{"formula": "Hf₂Zr₂TiN₅", "sg": "I4mm", "case": "strained +2.4% in shear between [001] and [110]", "xc": "PET-OMAD-S (machine-learned potential)", "strain energy per atom [meV/atom]": 2.180, "shear stress [GPa]": 2.577}